First-principles data

We ran DFT (PBE) on a (0 1 0)-oriented orthorhombic SnGe₂ surface (Imm2) (12.8 Å film, hydrogen-capped) and found that its surface formation energy with respect to the bulk and H₂ molecules is 0.440 J/m2. We ran rSCAN on the (110) surface of Ge (Ia-3) (7.4 Å film, hydrogen-capped) (remark: doubtful: it includes the strain energy of another functional's geometry) and found that its surface formation energy with respect to the bulk and H₂ molecules is 0.310 J/m2. When a (1 0 0)-oriented orthorhombic Si₃GeSn₂ surface (Imm2) (6.2 Å film, hydrogen-capped) is calculated with RPBE (remark: doubtful: it includes the strain energy of another functional's geometry), the surface formation energy with respect to the bulk and H₂ molecules is 0.221 J/m2. When the (001) surface of diamond cubic Si (Fd-3m) (9.5 Å film, hydrogen-capped) is calculated with DFT (PBEsol), the surface formation energy with respect to the bulk and H₂ molecules is 0.494 J/m2. We ran BLYP on a (0 1 0)-oriented orthorhombic SnSi₂ surface (Imm2) (6.1 Å film, hydrogen-capped) and found that its surface formation energy with respect to the bulk and H₂ molecules is 0.109 J/m2. When a (0 1 0)-oriented monoclinic ordered Si₀.₅Ge₀.₅ surface (Cm) (3.9 Å film, hydrogen-capped) is calculated with DFT (PBE) (remark: doubtful: it includes the strain energy of another functional's geometry), the surface formation energy with respect to the bulk and H₂ molecules is 0.227 J/m2. We ran revPBE on the (001) surface of alpha-Sn (Fd-3m) (8.3 Å film, hydrogen-capped) and found that its surface formation energy with respect to the bulk and H₂ molecules is 0.555 J/m2. When a (0 1 0)-oriented orthorhombic ordered Ge₀.₁₂₅Si₀.₈₇₅ surface (Cmm2) (4.7 Å film, hydrogen-capped) is calculated with DFT (PBE), the surface formation energy with respect to the bulk and H₂ molecules is 0.419 J/m2. When the (110) surface of 3C-SiC (F-43m) (7.7 Å film, hydrogen-capped) is calculated with PET-MAD-S 1.6 (machine-learned potential), the surface formation energy with respect to the bulk and H₂ molecules is 0.072 J/m2. When the (010) surface of SnSi2Ge3 (Cm) (4.0 Å film, hydrogen-capped) is calculated with DFT (PBE) (remark: doubtful: it includes the strain energy of another functional's geometry), the surface formation energy with respect to the bulk and H₂ molecules is 0.244 J/m2. When a (1 1 0)-oriented cubic C surface (Fd3̄m) (5.1 Å film, hydrogen-capped) is calculated with PET-OMAD-S (machine-learned potential), the surface formation energy with respect to the bulk and H₂ molecules is -0.847 J/m2. When a (1 1 0)-oriented zinc-blende SnC surface (8.9 Å film, hydrogen-capped) is calculated with DFT (PBEsol), the surface formation energy with respect to the bulk and H₂ molecules is -0.220 J/m2. When the (001) surface of GeSi3 (C2/m) (6.7 Å film, hydrogen-capped) is calculated with r2SCAN meta-GGA (remark: doubtful: it includes the strain energy of another functional's geometry), the surface formation energy with respect to the bulk and H₂ molecules is 0.499 J/m2. When a (1 1 0)-oriented tetragonal ordered Sn₀.₂₅Si₀.₂₅Ge₀.₅ surface (I4̄2d) (4.2 Å film, hydrogen-capped) is calculated with PET-OMAD-S (machine-learned potential), the surface formation energy with respect to the bulk and H₂ molecules is 0.305 J/m2. When the (11-20) surface of SnSi3 (P3m1) (6.0 Å film, hydrogen-capped) is calculated with LAK (remark: doubtful: it includes the strain energy of another functional's geometry), the surface formation energy with respect to the bulk and H₂ molecules is -0.003 J/m2. We ran r2SCAN meta-GGA on a (1 0 0)-oriented tetragonal ordered Si₀.₅Ge₀.₅C surface (P4̄m2) (4.7 Å film, hydrogen-capped) and found that its surface formation energy with respect to the bulk and H₂ molecules is -0.192 J/m2.